Simulation summary

## theta-Al2O3, neutral Al-site vacancy (VAl) (6-fold site), 30-atom cell
PBEsol+D3(BJ) results
total magnetization of the cell: 3 μ_B
largest single-site spin moment (m_max): 0.523 μ_B

## ordered Mg0.75Zn0.25O (Pm-3m), neutral Zn-site vacancy (VZn), 32-atom cell
DFT (r2SCAN) results
total magnetization of the cell: 2 μ_B
largest single-site spin moment (m_max): 0.138 μ_B

## M'-YTaO4, neutral Y-site vacancy (VY), 24-atom cell
DFT (PBE) results
total magnetization of the cell: 3.001 μ_B
largest single-site spin moment (m_max): 0.428 μ_B

## ZnV2O6 (C2), Hf substituting for vanadium (Hf_V), 1 in 8
DFT (PBE) results
total magnetization of the cell: 1 μ_B
largest single-site spin moment (m_max): 0.323 μ_B

## CuPt-ordered GaAlAs2 (R3m), neutral As vacancy (next to 3 Al and 1 Ga), 28-atom cell
DFT (PBE) results
remark: doubtful
total magnetization of the cell: 0.481 μ_B
largest single-site spin moment (m_max): 0.060 μ_B

## cotunnite (PbCl2) (Pnma), neutral Cl-site vacancy (VCl) (4-fold site), 24-atom cell
r2SCAN+rVV10 results
total magnetization of the cell: 1 μ_B
largest single-site spin moment (m_max): 0.121 μ_B

## ordered Ge1.5Si1.5N4 (Pm), C substituting for N (CN) (site 6 of 8), 1 in 16
DFT (PBE) results
total magnetization of the cell: 1 μ_B
largest single-site spin moment (m_max): 0.237 μ_B

## beta-Bi2Ti4O11, Si substituting for Bi (SiBi), 1 in 4
DFT (r2SCAN) results
total magnetization of the cell: 1 μ_B
largest single-site spin moment (m_max): 0.111 μ_B

## Al5PAs3Sb (R3m), C substituting for As (site 3 of 3), 1 in 12
DFT (PBE) results
remark: doubtful: the moment doesn't fit the electron count, so bands are partly filled on this k-mesh
total magnetization of the cell: 0.571 μ_B
largest single-site spin moment (m_max): 0.050 μ_B

## rhombohedral KNbO3, Zr substituting for Nb (ZrNb), 1 in 7
DFT (r2SCAN) results
total magnetization of the cell: 1 μ_B
largest single-site spin moment (m_max): 0.074 μ_B

## Ga5AlSb6 (P3m1), neutral Al self-interstitial (Al_i), 36-atom cell
hybrid DFT (HSE06) results
remark: doubtful: the moment doesn't fit the electron count, so bands are partly filled on this k-mesh
total magnetization of the cell: 0.510 μ_B
largest single-site spin moment (m_max): 0.025 μ_B

## HgP4 (P21/c), neutral P-on-Hg antisite defect (PHg), 40-atom cell
DFT (r2SCAN) results
total magnetization of the cell: 1 μ_B
largest single-site spin moment (m_max): 0.202 μ_B

## rutile NiF2, neutral F-site vacancy (VF), 24-atom cell
DFT (r2SCAN) results
remark: doubtful: the moment doesn't fit the electron count, so bands are partly filled on this k-mesh
total magnetization of the cell: 0.883 μ_B
largest single-site spin moment (m_max): 1.749 μ_B

## ordered Mg0.5Zn0.5O (R-3m), neutral Zn-site vacancy (VZn), 32-atom cell
DFT (PBEsol) results
total magnetization of the cell: 1.996 μ_B
largest single-site spin moment (m_max): 0.239 μ_B

## LaN3O6 (R3m), Hf substituting for La, 1 in 5
DFT (PBEsol) results
remark: doubtful
total magnetization of the cell: 1 μ_B

## Cd2GaTaP4 (Pmm2), Si substituting for P (next to 2 Cd and 2 Ta), 1 in 16
DFT (PBE) results
total magnetization of the cell: 0.989 μ_B
largest single-site spin moment (m_max): 0.301 μ_B